DFT results

## Ti(N(CH3)2)2Cp adsorbed on Al-terminated Al3Ti(110)
r2SCAN+rVV10//rev-vdW-DF2 results
remark: the same calculation in rev-vdW-DF2 missed its lab check; may include the slab's own magnetism
formation energy (against Ti(s), CH4(g), NH3(g) and H2(g)): 6.85 eV

## interstitial Te inside the layer in free-standing monolayer 2H-WTe2
r2SCAN+rVV10 + spin-orbit coupling results
remark: the same atoms are lower as another defect; such values missed their lab check
transition level above valence band (+1/0): 0.11 eV
transition level below conduction band (+1/0): 0.75 eV
transition level relative to the vacuum level (+1/0): -4.48 eV
transition level above valence band (0/-1): 0.85 eV
transition level below conduction band (0/-1): 0.00 eV
transition level relative to the vacuum level (0/-1): -3.74 eV

## AuAl (space group #11)
TASK results
remark: not checked against measurements
Fermi surface area summed over both spins: 22.3 Å⁻²
mean Fermi velocity: 12.7 ×10⁵ m/s
density of states at the Fermi level: 0.198 states/(eV atom)

## aqueous cleavage of the Si-B bond of Si(OH)3-BH3⁻ (a cluster model of boron-doped silicon) by OH⁻, explicit solvation by 3 extra waters, 1 molar etchant, dissociative channel
r2SCAN-D4/SMD//B3LYP-D4 results
remark: this method missed its lab check; continuum solvation is poor at so high a charge
Gibbs energy barrier at 25 °C (largest rise from the reactants or any minimum reached first): 106.6 kJ/mol
log10 of the Eyring rate per bond in s⁻¹ (25 °C, 1 mol/L of etchant): -5.9

## Ce-doped β-Ga2O3 (C2/m, 2.5% of Ga sites substituted, 9.5×10²⁰ cm⁻³), neutral dopants periodically arranged on sites with 6-fold oxygen coordination, undoped lattice constants from r2SCAN, SOC omitted
TASK on r2SCAN geometries results
remark: not checked against measurements; dopant states pin the Fermi level, so the carrier count is an estimate
Fermi level above the conduction band edge (undoped host with as many electrons in rigid bands): 0.443 eV
density of states at the Fermi level (undoped host with as many electrons in rigid bands): 9.2e+20 per eV per cm³

## isolated slab with 12 metal-atom layers built from bulk ferroelectric Pca21 Hf0.5Zr0.5O2 in the (101) orientation, polar c axis, alternating Hf/Zr planes, 1 × (F⁻ added to the positive face, O → F on the negative face) per 37 Å² surface cell
r2SCAN on r2SCAN+rVV10 geometries results
remark: not checked against measurements
surface energy (mean of both faces, relative to the crystal and free HF and H2O at 0 K): 1.04 J/m2
energy relative to the bulk monoclinic (P21/c) phase and free HF and H2O at 0 K: 254.3 meV per cation
energy of the crystal that it was cut from relative to the bulk monoclinic (P21/c) phase: 54.6 meV per cation
energy change from the bare film (per pair of charges put on the faces, taking up HF and giving off H2O, negative if favorable): -4.667 eV
vacuum level at the polarization's positive face minus that at its negative face: -0.29 eV

## breakdown of NH2NH already adsorbed on tungsten (110) into NH2* and NH*
harmonic transition-state theory on r2SCAN+rVV10//rev-vdW-DF2 results
remark: the same calculation in rev-vdW-DF2 missed its lab check on barriers
log10 of the forward rate constant in s⁻¹ (200 °C): 9.6
log10 of the forward rate constant in s⁻¹ (300 °C): 10.3
log10 of the forward rate constant in s⁻¹ (400 °C): 10.8
log10 of the backward rate constant in s⁻¹ (300 °C, per site at unit coverages): -13.6

## regular-density glassy SiO2 (structure created by bond switching), one Ar atom, most stable site in a single supercell, center 3.25 Å from the nearest unperturbed host atom, shortest guest–host distance d(Ar–O) = 3.27 Å, static
r2SCAN+rVV10 results
remark: the glass is a bond-switching model
Bader charge of Ar: 0.00 e
largest displacement of an atom of the glass: 0.02 Å
strain energy of the glass: 0.00 eV

## the reaction RhCl(CO)2* + H* → Rh(CO)2* + HCl* on Al/Rh-terminated RhAl(110)
rev-vdW-DF2 results
remark: this method puts whole depositions too far uphill
reaction energy (each species adsorbed separately): 0.78 eV

## amorphous HfO2 with 6.7 OH per nm², reaction [C4H9S]* + Hf(NMe2)4 → NMe2* + [C4H9S]Hf(NMe2)3 (Hf(NMe2)4 = tetrakis(dimethylamido)hafnium) at a full inhibitor layer of butanethiol (bound by BuSH + OH* → C4H9S* + H2O; 3.3 per nm²), 1.19 nm² cell
optB88-vdW//r2SCAN+rVV10 results
remark: not checked against measurements; one patch of a glass that a learned potential made
reaction energy (from the separated reactants to the adsorbed products): -0.53 eV
reaction energy (from the separated reactants to the separated products): 0.10 eV

## HfO2 + 12.5 at.% Ti (cation basis), orthorhombic Pbca, antipolar, fully relaxed, single Hf28Ti4O64 SQS
DFT-r2SCAN results
remark: not checked against measurements
shortest edge of the pseudocubic cell: 4.968 Å
middle edge of the pseudocubic cell: 5.034 Å
longest edge of the pseudocubic cell: 5.197 Å

## free-standing (100) film of 8 cation layers cut from body-centred tetragonal (P42/mnm) ZnO, clean slab, indexed to a 5.5 × 5.5 × 3.3 Å bulk cell
r2SCAN+rVV10 results
remark: not checked against measurements
mean bond length in cation layer 1 (counted from the surface, mean of both faces): 1.918 Å
mean bond length in cation layer 2 (counted from the surface, mean of both faces): 1.961 Å
mean bond length in cation layer 3 (counted from the surface, mean of both faces): 1.966 Å
mean bond length in cation layer 4 (counted from the surface, mean of both faces): 1.967 Å